Simulation summary

shorted MIM capacitor with a wurtzite Al0.67Sc0.33N(0001) dielectric and Mo(110) electrodes, 8 cation planes thick, ordered alloy with zigzag chains of the rarer cation, bcc Mo strained to fit the film, abrupt single-domain model, with 1/3 H added for each outermost cation at its top interface, polarized away from the top interface | HSE06 band edges on the r2SCAN+rVV10 line-up (remark: this method missed its lab check) | E_C − E_F at the interface that the polarisation points away from: 1.43 eV | Schottky barrier for electrons Φ_Bn (P toward the contact): 1.75 eV | hole injection barrier at the electrode from which the polarization points away: 2.79 eV | E_F − E_V at the interface that the polarisation points towards: 2.47 eV
beta-Ga2O3 (space group C2/m), Be on Ga's site, charge 0, spin 1/2, on the Ga site with 4 O at a mean 1.84 Å, about Cs symmetry, nucleus: O with 1 Be at 1.98 Å and 2 Ga at 2.09 Å, with the most spin | HSE06 | smallest-magnitude principal value of the ¹⁷O hyperfine tensor: 81.5 MHz | intermediate-magnitude principal value of the ¹⁷O hyperfine tensor: 82.5 MHz | ¹⁷O HFC principal value A_ii (greatest in magnitude): -319 MHz | core-polarization contribution to the ¹⁷O isotropic hyperfine coupling constant: 115 MHz
freestanding (112)-oriented tetragonal ZrO2 (P42/nmc) thin film with a thickness of 8 cation layers, both surfaces with 3 × (2 F in place of one O) per 37 Å² cell each, indexed to a 3.6 Å × 3.6 Å × 5.2 Å cell | LDA on r2SCAN+rVV10 geometries (remark: not checked against measurements; the bare film is only metastable; it may have no barrier to the lower form; only metastable) | reaction energy ΔE_r of the pristine film with HF, releasing H2O, per O replaced by 2 F (negative if favourable): -2.297 eV
TiN (space group Fm-3m), Sn on Ti's site | RPBE on r2SCAN geometries (remark: not checked against measurements) | dissolution energy of Sn with elemental bulk Sn and Ti as reference states: 6.61 eV
zinc-blende AlP (space group F-43m, no. 216), substitutional As impurity at the Al site, zero net charge | r2SCAN + T-matrix (remark: not checked against measurements) | first (lowest) phonon-scattering resonance frequency, from phase shifts, whether sharp or broad: 2.6 THz
AlN(10-10), with one OH on each top Al and one H on each top N, reaction O-H* + TiCl4 → O-TiCl3* + HCl (first ligand exchange), 0.93 nm² cell | r2SCAN+rVV10 (remark: this method missed its lab check on barriers; a higher saddle may lie on the way; other bonds change too) | transition-state energy above the adsorbed reactants: 0.92 eV | ΔE‡ relative to separated reactants: -0.80 eV | reverse energy barrier starting from an intermediate: 0.54 eV
antiparallel bilayer of GaSe-type AlSe on SnS2 with its upper layer shifted 5/12 of the cell's long diagonal from AbC CbbC stacking, notation read upward, anions as capital letters, coherently strained to a shared lattice, AbC-AccA at 1/3 | r2SCAN+rVV10 (remark: not checked against measurements) | energy relative to AbC AccA stacking: 8.50 meV per unit cell | interlayer distance between facing atomic planes: 3.275 Å | potential step (top vacuum minus bottom vacuum): 87.5 mV
Al(111) with no preadsorbed species, band of the Mo-Cl stretch of Cl bonded to Mo (mixed with the Al-Cl stretch of Cl bonded to Al and Mo; one mode per cell) at the reacting site after the step MoO2Cl2 → MoO2Cl* + Cl*, 1.1 nm² surface cell | PBEsol (remark: not checked against measurements; the product may have lower forms) | infrared band strength per cell for out-of-plane polarisation: 20 km/mol
bare α-Al2O3(1-102) slab, ordered monolayer of the alcohol C10H5F17O (R-OH → RO* + H*, R = 1H,1H,2H,2H-perfluorodecyl, H* on a surface anion), Γ = 2.05 molecules nm⁻², 1/cell | r2SCAN+rVV10 on rev-vdW-DF2 geometries (remark: not checked against measurements) | SAM formation energy per molecule vs the unfunctionalized surface and gas-phase precursor (negative if exothermic): -3.01 eV
SiC(CH3)(CHC(CH3)(O))(O) adsorbed on the Rh(100) surface | r2SCAN+rVV10//rev-vdW-DF2 (remark: the same calculation in rev-vdW-DF2 missed its lab check) | ΔE_form (ref. CH4(g), H2O(g), SiH4(g), H2(g)): 3.08 eV
polar orthorhombic (Pca21) Hf0.5Zr0.5O2 with La on 3.12% of the cation sites and P on 3.12% of the cation sites, stress-free, one quasi-random Hf15Zr15LaPO64 cell | LDA | one third of the trace of the static dielectric tensor at fixed strain: 23.8 | ε_a at fixed strain (static, long axis): 20.6 | static relative permittivity ε_r along the b axis at constant strain: 25.9 | static dielectric tensor component ε_33 at fixed strain, with 3 along the polar axis c: 25.0
amorphous HfO2 surface at a coverage of 6.7 F atoms per nm², O atom (bonded to H and C, and to Hf of the surface; donating an H bond to F) of intact adsorbed MeOH, surface coverage 0.84 nm⁻² | HSE06 ΔSCF on r2SCAN+rVV10 geometries (remark: not checked against measurements; one small patch, and a learned potential made the glass; the surface is metastable, as it has a lower form; a bond of the surface opens) | shift in oxygen 1s binding energy from that of oxygen bonded to hydrogen and carbon in methanol vapour: 0.46 eV
freestanding (101)-oriented tetragonal HfO2 (P42/nmc) thin film with a thickness of 6 cation layers, indexed on a 3.6 × 3.6 × 5.2 Å cell, with 2 H2O taken up on each face, doped with 1 Si for Hf per 45 Å² cell, dopants in the second cation layer at the face with the lower vacuum level before doping | r2SCAN+rVV10 (remark: this method missed its lab check) | segregation energy, E(Si at this site) − E(Si at slab center): -0.427 eV per Si
Ge(111):H (1 H per top Ge), etch step (*Ge)Si(OH)3 + HF(g) → *GeH + SiF(OH)3(g) (HF breaking the last Si-Ge back bond), cell area 1.25 nm² | RPBE//r2SCAN+rVV10 (remark: r2SCAN+rVV10 missed its lab check on barriers) | intrinsic activation barrier (referenced to the adsorbed reactants): 1.60 eV | E(TS) − E(separated reactants): 1.35 eV | transition-state energy relative to the adsorbed products: 2.49 eV
Ge dangling bond back-bonded to two Ge and one O near the Al2O3/Ge(001) interface, 0.9 Å into the Ge from interface 1, the upper (001) face of Ge against Al2O3, total charge 0, reaction: Ge• + HF → Ge-F + H | RPBE (remark: one path at one site in one model; the released atom ends up bonded, not free; the products have a lower arrangement; a carrier stays in the bands, so the reacting atoms have another charge; not checked against measurements) | backward barrier: 1.01 eV | ΔE_rxn: -0.05 eV
thermal ALD of Cu on Cu(111) from [Cu(Me-amd)]2, then H2, doses: 10 Pa for 2 s then 100 Pa for 10 s, with 5 s purges, Me-amd: N,N'-dimethylacetamidinate | a mean-field microkinetic model on RPBE//rev-vdW-DF2 (worse than guessing on published processes) (remark: this model missed its lab check; the precursor already loosens a ligand as it lands; the model has no sink for the precursor's carbon, so any that stays limits growth; no growth of Cu; that may be false, as this functional puts deposition too far uphill) | net growth per cycle (GPC) of Cu at 100 °C: 0.00 atoms/nm² | net growth per cycle (GPC) of Cu at 200 °C: 0.00 atoms/nm² | net growth per cycle (GPC) of Cu at 300 °C: 0.00 atoms/nm² | net growth per cycle (GPC) of Cu at 400 °C: 0.12 atoms/nm²
indium zinc oxide (amorphous, 1 In per 2 Zn), Zn atom (bonded to 4 O; 3.82 Å from the defect) at an O vacancy (charge +2; the missing O was bonded to 2 In and 1 Zn; nearest metals In at 2.1 Å, Zn at 2.2 Å, In at 2.3 Å, Zn at 2.6 Å and Zn at 3.2 Å) | HSE06 on r2SCAN geometries (remark: such values missed their lab check; a learned potential made the glass) | ⁶⁷Zn NQCC (C_Q): 15.8 MHz
cubic GaP, complex formed by a substitutional Si impurity at the Ga site and a substitutional Si impurity at the Ga site, charge 0, Cs symmetry, local vibrational mode: the 2nd highest of 6 | RPBE at r2SCAN's lattice (remark: the structure may be metastable in r2SCAN) | ω_harm (64-site cell, 1 k-point): 482 1/cm
adsorbed NF3 on Si(111):CH3 with every surface Si site bearing one CH3, coverage 0.87 × 10¹⁴ cm⁻², molecular state | r2SCAN+rVV10 | E_def(surface): 0.00 eV | ΔE_def of the adsorbate: 0.00 eV | adsorbate-surface interaction energy E_int at the adsorbed geometry: -0.15 eV | nonlocal dispersion component of E_ads: -0.10 eV | change in zero-point energy upon adsorption: 0.01 eV | largest harmonic wavenumber of the adsorbed species: 1043 1/cm
an O vacancy near the interface of SiO2 on the polar faces of Al0.25Ga0.75N, 5.9 Å into the amorphous SiO2 from interface 1, the metal face, (0001), of Al0.25Ga0.75N against SiO2, total charge 0, reaction: among the atoms of Si-Si + H2, a step that breaks H-H and forms Si-H and Si-H | r2SCAN (remark: one path at one site in one model; may include a change elsewhere in the stack; the reactants have a lower arrangement; not checked against measurements) | ΔE_IS vs. neutral site + H2(g): 0.19 eV
rutile TiO2 (space group P4_2/mnm, no. 136), substitutional Fe impurity at the Ti site, total magnetic moment 4 μB for q = 0 and 5 μB for q = -1 | DD-r2SCAN (remark: depends on the cell's size) | mass-weighted lattice relaxation ΔQ between the 0 and -1 charge states: 2.37 amu^½ Å | largest shift in atomic position between the relaxed 0 and -1 charge states: 0.14 Å
Al(CH3CH(CH2)CH3)(EtCp)* → Al(EtCp)* + CH3CH(CH2)CH3* at the Al/Ru-terminated RuAl(110) surface | harmonic transition-state theory on r2SCAN+rVV10//rev-vdW-DF2 (remark: the same calculation in rev-vdW-DF2 missed its lab check on barriers; the slab's lower magnetic state isn't used) | log10(k_rev/s⁻¹) at 300 °C, per site at unit coverages: 4.5
4H-SiC, complex formed by a substitutional Ti impurity at the Si site and a Si antisite on the C site, 4H polytype, charge -1, spin 1/2, on the quasi-cubic site of C and the quasi-cubic site of Si, about Cs symmetry, nucleus: Si with 4 C at 1.83 to 1.95 Å and 1 Ti at 2.64 Å, 2.64 Å from the atom with the most spin, mean of 2 alike | HSE06 (remark: rough, as it's sensitive to the k-mesh; the isotropic part lacks core polarization) | Si-29 contact hyperfine constant: -9.60 MHz | axial spin-dipolar term b of the ²⁹Si A-tensor (A∥ = a_iso + 2b): -0.77 MHz
polar orthorhombic (Pca21) Hf0.5Zr0.5O2 with La on 6.25% of the cation sites and W on 3.12% of the cation sites, stress-free, one quasi-random Zr15Hf14La2WO64 cell, lowest unconstrained path found for polarization reversal in 32 formula units | PBEsol (remark: not checked against measurements) | ferroelectric switching barrier: 22.5 meV per formula unit
cubic GaAs, complex formed by an As vacancy and a substitutional Be impurity at the Ga site, charge +1, spin 1/2, about Cs symmetry, nucleus: Ga with 3 As at 2.40 to 2.41 Å, 4.22 Å from the atom with the most spin, mean of 2 alike | PBEsol on HSE06 geometries (remark: this charge is never the stable one) | Voronoi atomic spin population ρ: 0.104 electrons
gas-phase dissociative electron attachment e⁻ + MgH(NEt2) → Mg(NEt2)⁻ + H | CCSD(T)//ωB97X-D3(BJ) (remark: not checked against measurements) | 0 K thermochemical limit for the reaction: 1.92 eV
SiH2I adsorbed on the Si-terminated (011) surface of MnP-type RhSi (axes b < a < c) with 8.8 Cl per nm² adsorbed beforehand, supercell area of 1.58 nm² | r2SCAN+rVV10//rev-vdW-DF2 (remark: the same calculation in rev-vdW-DF2 missed its lab check on clean surfaces) | formation energy taking SiH4(g), HI(g) and H2(g) as reference states: -2.10 eV | ΔΔE_ads vs. clean surface (positive = weaker binding): 0.38 eV
amorphous ZrO2 on amorphous Al2O3, O atom (bonded to 3 Al at 1.75 to 1.87 Å; 3.7 Å from the defect's centre; 1.7 Å into the amorphous Al2O3 from the interface) at an O vacancy (charge 0; 3.0 Å into the amorphous Al2O3 from the interface) in a stack | HSE06 (remark: one small model of the interface) | ground-state O partial charge from intrinsic atomic orbitals: -0.91 e
a 4-layer stack of MoSi2N4 in AbBcBbA BcCaCcB CaAbAaC BcCaCcB stacking, sites lettered from the bottom, anions in capitals | r2SCAN+rVV10 (remark: not checked against measurements) | per-interface interlayer cohesive energy: 26.80 meV/Å^2 | potential step (top vacuum minus bottom vacuum): 132.4 mV | vertical electric polarisation P_2D (upwards taken as positive): 1.172 pC/m
amorphous In-Ga oxide (In:Ga = 1:2), O vacancy (charge +1; the missing O was bonded to 2 In and 2 Ga; nearest metals Ga at 1.7 Å, In at 2.0 Å, In at 2.4 Å, Ga at 2.5 Å and Ga at 3.4 Å) | HSE06 (remark: not checked against measurements; a learned potential made the glass) | ΔE vs. the mean of the q+1 and q−1 charge states (state q never stable if ΔE > 0): 1.35 eV
NH* on Al-terminated NiAl(100) | rev-vdW-DF2 | Bader charge on the adsorbate (net): -1.62 e | work-function difference between the surface with and without the adsorbate, one adsorbate per 1.0 nm²: -0.32 eV | highest-frequency harmonic mode of the adsorbate: 3335 1/cm
ordered Hf0.5Zr0.5O2 (space group Pc, no. 7), complex formed by a substitutional Ta impurity at the Hf site and a substitutional Mg impurity at the Hf site, polar orthorhombic phase, Hf and Zr in alternate (001) planes, charge -2, spin 1/2, about C1 symmetry, nucleus: Hf with 7 O at 2.04 to 2.27 Å, 3.8 Å from the atom with the most spin | HSE06 | Voronoi atomic spin population ρ: 0.005 electrons | d contribution to the site's PAW-sphere spin magnetisation: 0.004 electrons